1. Ti₂CrPt₉ in P4/mmm, ε_biax = -2% in the (110) plane: PBEsol+DMFT largest lasting magnetic moment of any d shell in the paramagnetic regime 3.791 μ_B, largest instantaneous d-electron local moment 3.968 μ_B
2. MgC₂ in P4₂/mnm, ε_biax = +0.75% in the (110) plane: evGW@r²SCAN calculated direct gap E_g,dir 5.653 eV
3. TiCo in Pm-3m: DFT (LDA) net magnetic moment μ 0.3 μ_B/atom
4. Fr₂KI₃ in P-3m1, ordered, space group P-3m1, 17% unlike pairs: DFT-HSE06 V/N 57 Å3/atom
5. Fe₆GaGe₂ in P-62m: AM05 net magnetic moment μ 1.4 μ_B/atom
6. NaLaSn₂O₆ in P4/mmm: AM05 calculated direct gap E_g,dir 2.309 eV
7. Y₃Mn₄Ge₄ in Immm: DFT-PBEsol V/N 17 Å3/atom
8. Au₂Pb₃ in P6₃/mmc, ε_biax = -0.5% in the (0001) plane: DFT-PBEsol near-Fermi-level density of states (DOS, window half-width ≈ 0.2 eV) 0.486 states/eV per atom, total energy per atom referenced to zero strain 0.115 meV atom⁻¹, avg. in-plane stress (+ = tension) -0.209 GPa
9. Cu2CdSiS2Se2 in C2, +2.25% shear strain between [100] and [010]: PET-OMat-S (machine-learned potential) total energy per atom referenced to zero strain 1.238 meV atom⁻¹, tangential stress 0.841 GPa
10. Fe₄Pt₃Ni in Pmmm: EAM (force field) lowest zone-centre optic mode frequency (negative when imaginary) 87.79 1/cm
11. Fe₃Co₆Ni₂Pd₄ in P1: DFT-r2SCAN (remark: doubtful: it includes the strain energy of another functional's geometry) E − E(Cm order, 67% unlike pairs) 2.470 meV atom⁻¹
12. Na₂AgAuS₂ in P-6m2: DFT-PBEsol V/N 20 Å3/atom
13. WReS₂Se₂ in P-6m2: r²SCAN+D3(BJ) density ρ 8.399 g cm⁻³, average distance from each atom to its closest neighbor 2.457 Å, unit-cell parameter a 3.295 Å, unit-cell parameter c 12.45 Å, mean bond length between the Re site and its 6 nearest neighbours 2.385 Å
14. H₃S₂ in P1: r²SCAN+D3(BJ) G_H 4.44 GPa, Hill-averaged Young's modulus 11.60 GPa, Poisson's ratio (Hill) 0.306
15. Sr₂Ca₂Sn₃GeN₄ in Pm: DFT-r2SCAN (remark: doubtful: it includes the strain energy of another functional's geometry) ΔE_f -0.6 eV per atom
16. ZrCrIr₆ in P4/mmm, at the lattice parameters of TaCrIr₆: MS0 net magnetic moment μ 0.2 μ_B/atom
17. BaTa2Se2S4 in Cm, at 0.5 GPa: DFT-HSE06 calculated direct gap E_g,dir 1.840 eV, hole effective mass (harmonic mean over directions) 0.515 m0
18. AgCu₄CoSn₂ in Pmm2, +2% (010) biaxial strain, out-of-plane dimension fixed: DFT-PBEsol (remark: doubtful) near-Fermi-level density of states (DOS, window half-width ≈ 0.2 eV) 0.570 states/eV per atom, spin polarization near the Fermi level -31.28 %, largest single-site spin moment (m_max) 0.726 μ_B, total energy per atom referenced to zero strain 9.598 meV atom⁻¹
19. MgCoO₂ in P4/mmm: DFT-HSE06 (remark: not the ground state; doubtful: it includes the strain energy of another functional's geometry) ΔE_f -2.2 eV per atom
20. Cu₄STe₃ in P4mm: TPSS (remark: doubtful: it includes the strain energy of another functional's geometry) ΔE_f 0.0 eV per atom
21. AgP₃O₈ in C2/m: DFT-HSE06 ΔE_f -1.9 eV per atom
22. Ca₂Co₃PdGe₂P₂ in C2: DFT-r2SCAN calculated band-gap energy 0.0 eV
23. Pd₃Se in Cmcm: MACE-MPA-0 (machine-learned potential) V/N 17 Å3/atom
24. NbPt₂SSe₅ in P3m1: DFT (LDA) V/N 20 Å3/atom
25. MnGa₂PO₈ in Cmmm: DFT-PBEsol lowest zone-centre optic mode frequency (negative when imaginary) 110.8 1/cm
26. V₅Si in Cmmm, 5 GPa: N12 V/N 13 Å3/atom
27. W₈Al in Immm: DFT (LDA) near-Fermi-level density of states (DOS, window half-width ≈ 0.2 eV) 0.527 states/eV per atom
28. NaTbO₂ in R-3m: DFT-PBEsol V/N 14 Å3/atom
29. La₃Co₂O₇ in I4/mmm: DFT-r2SCAN (remark: doubtful: the run may have ended in a false, metastable or unconverged electronic or spin state) net magnetic moment μ 0.2 μ_B/atom
30. Ti₃NbRu₂ in P4/mmm: r²SCAN-L near-Fermi-level density of states (DOS, window half-width ≈ 0.2 eV) 0.683 states/eV per atom
31. K₂Al₂O₂TeS in Pmm2: DFT-r2SCAN near-Fermi-level density of states (DOS, window half-width ≈ 0.2 eV) 0.164 states/eV per atom
32. MnPdP in P4/nmm: DFT-PBEsol V/N 13 Å3/atom